Simulation summary

WC gives tetragonal TaRu₃ [I4/mmm] an electronic density of states near the Fermi level (within about 0.2 eV) of 1.044 states/eV per atom and an average vF of 4.342 10⁵ m/s. r2SCAN meta-GGA gives Sn2GePb [I-42d] (+1.5% uniaxial strain along [001]) an electronic density of states near the Fermi level (within about 0.2 eV) of 0.081 states/eV per atom, an energy relative to the unstrained structure of 0.943 meV/atom and a uniaxial normal stress (compression negative) of 0.647 GPa. r2SCAN meta-GGA gives tetragonal Ti₃NbCu₂ [P4/mmm] ((100) plane strained biaxially by +2.4%, remaining dimensions unchanged) an electronic density of states near the Fermi level (within about 0.2 eV) of 1.496 states/eV per atom. r2SCAN meta-GGA gives Ti3FePdNi3 [P4mm] (on the lattice of Mn3FePdNi3) an electronic density of states near the Fermi level (within about 0.2 eV) of 0.962 states/eV per atom, a spin polarisation near the Fermi level of -7.48 % and a highest spin moment of any atom of 3.243 Bohr magnetons. DFT-LDA predicts that cubic YPdAu₄ [F4̄3m] has an electronic density of states near the Fermi level (within about 0.2 eV) of 0.514 states/eV per atom. LDA (VWN) gives orthorhombic ordered Si₀.₅Ge₀.₂Sn₀.₃ [Imm2] an electronic density of states near the Fermi level (within about 0.2 eV) of 0.043 states/eV per atom. r2SCAN+D3(BJ) gives AlGaN2 [P21/m] an electronic density of states near the Fermi level (within about 0.2 eV) of 0.204 states/eV per atom. r2SCAN meta-GGA gives trigonal BaYCu₂Sn₂ [P3̄m1] an electronic density of states near the Fermi level (within about 0.2 eV) of 0.422 states/eV per atom. GGA-PBEsol gives orthorhombic Cr₅Fe [Cmmm] an electronic density of states near the Fermi level (within about 0.2 eV) of 1.023 states/eV per atom, a spin polarisation near the Fermi level of 41.05 % and a highest spin moment of any atom of 1.343 Bohr magnetons. WC predicts that alpha′-Ag3In [Pm-3m] has an electronic density of states near the Fermi level (within about 0.2 eV) of 0.307 states/eV per atom and an average vF of 11.99 10⁵ m/s. OFR2 gives orthorhombic CrTe₂ [Pnnm] ((001) plane strained biaxially by +1%, remaining dimensions unchanged) (remark: not the ground state) an electronic density of states near the Fermi level (within about 0.2 eV) of 0.524 states/eV per atom and a highest spin moment of any atom of 2.615 Bohr magnetons. LAK predicts that Ni3Sn [P63/mmc] has an electronic density of states near the Fermi level (within about 0.2 eV) of 0.587 states/eV per atom. WC gives tetragonal ordered LaAs₀.₈Sb₀.₂ [I4/mmm] ((001) in-plane biaxial strain of +0.75%) an electronic density of states near the Fermi level (within about 0.2 eV) of 0.093 states/eV per atom. r2SCAN meta-GGA gives A15 Nb₃Si [Pm3̄n] ((001) plane strained biaxially by -2.25%, remaining dimensions unchanged) an electronic density of states near the Fermi level (within about 0.2 eV) of 1.128 states/eV per atom, an energy relative to the unstrained structure of 24.70 meV/atom and an average of the two in-plane principal stresses (tension taken as positive) of -11.10 GPa. mBEEF gives antiperovskite Sc₃InN an electronic density of states near the Fermi level (within about 0.2 eV) of 0.496 states/eV per atom. GGA-PBEsol gives tetragonal Ta₃Nb₂Rh [P4/mmm] ((001) in-plane biaxial strain of +1.5%) an electronic density of states near the Fermi level (within about 0.2 eV) of 0.810 states/eV per atom, an energy relative to the unstrained structure of 7.060 meV/atom and an average of the two in-plane principal stresses (tension taken as positive) of 4.734 GPa. GGA-PBEsol gives BaVO3 [Pm-3m] (+3% uniaxial strain along [111]) an electronic density of states near the Fermi level (within about 0.2 eV) of 0.350 states/eV per atom, a spin polarisation near the Fermi level of 12.37 %, an energy relative to the unstrained structure of 10.11 meV/atom and a uniaxial normal stress (compression negative) of 9.284 GPa. HSE06 hybrid DFT gives tetragonal Sc₂Pd₂Pb [P4/mbm] ((110) in-plane biaxial strain of +3%) an electronic density of states near the Fermi level (within about 0.2 eV) of 0.446 states/eV per atom and an average of the two in-plane principal stresses (tension taken as positive) of 3.584 GPa. GGA-PBEsol gives rhombohedral Hf₄C₃O [R3̄m] an electronic density of states near the Fermi level (within about 0.2 eV) of 0.278 states/eV per atom. r2SCAN meta-GGA predicts that tetragonal MoCo₃Si₂ [P4/mmm] has an electronic density of states near the Fermi level (within about 0.2 eV) of 0.407 states/eV per atom, a spin polarisation near the Fermi level of 40.68 %, a Voigt–Reuss–Hill shear modulus of 117.2 GPa, an E_Hill of 304.5 GPa, a stiffness matrix element C11 of 367.2 GPa and a stiffness matrix element C12 of 178.7 GPa. DFT-LDA predicts that rhombohedral Ru₂CuAl₄ [R3̄m] has an electronic density of states near the Fermi level (within about 0.2 eV) of 0.280 states/eV per atom. HSE06 hybrid DFT predicts that HfZr4Hg [P4/mmm] has an electronic density of states near the Fermi level (within about 0.2 eV) of 0.805 states/eV per atom. AM05 predicts that rhombohedral Nb₂V₃Fe [R3̄m] ((0001) in-plane biaxial strain of +1.6%) has an electronic density of states near the Fermi level (within about 0.2 eV) of 0.957 states/eV per atom. rMGGAC predicts that cubic NCl [F4̄3m] has an electronic density of states near the Fermi level (within about 0.2 eV) of 0.991 states/eV per atom and an average vF of 3.566 10⁵ m/s. GGA-PBEsol predicts that Y2Fe3CoGe4 [C222] has an electronic density of states near the Fermi level (within about 0.2 eV) of 0.776 states/eV per atom, a spin polarisation near the Fermi level of -24.72 % and a highest spin moment of any atom of 0.534 Bohr magnetons. r2SCAN+rVV10 predicts that trigonal Ru₄RhNi [P3m1] (P = 5 GPa) has an electronic density of states near the Fermi level (within about 0.2 eV) of 0.946 states/eV per atom. r2SCAN meta-GGA gives La2GaAl4Si [Amm2] (remark: doubtful) an electronic density of states near the Fermi level (within about 0.2 eV) of 0.276 states/eV per atom. r2SCAN meta-GGA predicts that rhombohedral Pt₃Au₂Ga₂ [R3̄m] has an electronic density of states near the Fermi level (within about 0.2 eV) of 0.392 states/eV per atom, a Voigt–Reuss–Hill shear modulus of 25.53 GPa, an E_Hill of 72.80 GPa, a Hill-averaged Poisson ratio of 0.426, a polycrystalline longitudinal elastic wave velocity vl of 3.509 km/s and an aggregate shear-wave velocity VS of 1.262 km/s. MS2 gives trigonal Hf₃NbC₂Si₂ [P3m1] an electronic density of states near the Fermi level (within about 0.2 eV) of 0.450 states/eV per atom. r2SCAN-L gives tetragonal Zn₂InSb₂ [I4/mmm] an electronic density of states near the Fermi level (within about 0.2 eV) of 0.323 states/eV per atom. GGA-PBEsol gives tetragonal In₃PBi₂ [P4/mmm] an electronic density of states near the Fermi level (within about 0.2 eV) of 0.514 states/eV per atom. PBEsol+SOC predicts that tetragonal MoAlGe [I4mm] has an electronic density of states near the Fermi level (within about 0.2 eV) of 0.647 states/eV per atom and an average vF of 2.956 10⁵ m/s.